When a C atom (in a molecule with no bond to the surface; bonded to 2 H and 2 C; one of 2 alike) of intact adsorbed 3-hexyne on non-crystalline HfO2 carrying 6.7 OH per nm² of surface (θ = 0.84 nm⁻²) is calculated with r2SCAN ΔSCF on r2SCAN+rVV10 geometries (remark: not checked against measurements; one small patch, and a learned potential made the glass), the core-level C 1s binding-energy shift (relative to C bonded to 2 H and 2 C in gaseous hexyne) is -1.12 eV, the initial-state part of the C 1s shift (relative to C bonded to 2 H and 2 C in gaseous hexyne) is 0.05 eV and the final-state (screening) part of the C 1s shift (relative to C bonded to 2 H and 2 C in gaseous hexyne) is -1.17 eV.

We ran r2SCAN+rVV10 on the band of the Si-O stretch of OH bonded to Si (mixed with the bend of OH bonded to Si; motion of the slab's own bonds; 5 modes per cell) at the reacting site before the step O-H* + Hf(MeCp)2Me(OMe) → O-Hf(MeCp)Me(OMe)* + MeCpH on OH-terminated α-cristobalite SiO2(101) with 4.9 single Si-OH groups per nm² (1.6 nm² supercell) and found that its average length of the bonds undergoing the stretching vibration is 1.630 Å, its k∥ (Cartesian, interatomic, along the bond) is 26.4 eV/Å² and its contribution of the assigned motion to the band is 51 %.